Formula; Space group; Case; lab value; Method; Result
orthorhombic scandium germanide ScGe2 (101); Cmcm; -; -; r2SCAN meta-GGA; work function 4.03 eV
orthorhombic SrTa2Si4O14; Amm2; -; -; r2SCAN meta-GGA; magnetization M 0.00 Bohr magnetons per atom
cubic intermetallic Sc3Rh4In (211); Im-3m; -; -; r2SCAN meta-GGA; work function 3.85 eV
rhombohedral vanadium iron cobalt silicide VFe9Co2Si4; R-3m; -; -; r2SCAN meta-GGA; atomic volume 10.9 Å3/atom
pyrochlore AlF3; -; temperature: 300, grain: 20; AlF3 (phase not stated): thermal conductivity 0.31 W/(m K) (cross-plane, 0.194-0.544 um film on sapphire); Boltzmann equation in r²SCAN; "average lattice thermal conductivity at room temperature from the Boltzmann transport equation with r2SCAN 14.01 W/m-K; lowest principal lattice thermal conductivity at room temperature from the phonon Boltzmann equation with r2SCAN force constants 14.01 W/m-K; lattice thermal conductivity anisotropy ratio κ_max/κ_min at room temperature (BTE, r2SCAN) 1.00; mean relative spectral width of the phonon modes at room temperature from Boltzmann transport theory at the r²SCAN level 0.99 %; off-diagonal fraction κ_OD/κ_L at room temperature (BTE, r2SCAN) 5.42 %; average lattice thermal conductivity at room temperature for a grain size of 20 nm (r2SCAN) 5.3 W/m-K"
Sr3HgHf2Zr2O12; P1; -; -; r2SCAN meta-GGA; electronic part of the relative permittivity at the r²SCAN level 4.56
trigonal intermetallic Cu2ZnAl; P-3m1; -; -; r2SCAN meta-GGA; "phonon-limited resistivity at room temperature along the most conductive direction (r2SCAN) 4.77 uOhm cm; resistivity anisotropy ρ_max/ρ_min (r2SCAN) 1.39; electrical resistivity due to phonon scattering at 77 K, calculated with Ziman's formula and the r2SCAN functional 0.82 uOhm cm; temperature coefficient of the phonon-limited resistivity at room temperature in r2SCAN 0.368 % per K; r2SCAN Drude scattering time τ at room temperature 18.2 fs; plasma energy ħω_p (r2SCAN) 7.14 eV"
orthorhombic CuSbTeSe; Pnma; temperature: 300; -; DFT (PBEsol); c-axis lattice thermal conductivity at room temperature (BTE, PBEsol) 0.49 W/m-K
orthorhombic C20H56Br; Cmm2; -; -; r2SCAN meta-GGA; reflectance difference between polarizations at 633 nm 72 points
orthorhombic magnesium tungsten oxide MgWO4; Cmmm; -; -; DD-r²SCANH with spin-orbit coupling; energy by which the lowest direct gap exceeds the band gap with the DD-r2SCANH functional 0.00 eV
rhombohedral Sc3B4O; R-3m; -; -; DFT (PBEsol); ρ(300 K) 15.0 uOhm cm
hexagonal scandium zirconium nitride ScZrN; P-6m2; -; -; r2SCAN meta-GGA; "line resistivity at 8 nm linewidth and 300 K (square cross-section, r2SCAN with any spin-orbit coupling correction) 64.1 uOhm cm; r2SCAN Drude scattering time τ of electrons at room temperature, including any SOC correction 21.7 fs; electrical resistivity due to phonon scattering at 77 K in the Ziman approximation, using r2SCAN with any correction for spin-orbit interaction 7.91 uOhm cm; ω_p (r2SCAN + SOC correction, if any) 2.16 eV; phonon-limited temperature coefficient of resistivity α (300 K) 0.378 % per K; resistivity along the most resistive direction divided by that along the least resistive (r²SCAN, any spin-orbit correction included) 3.79"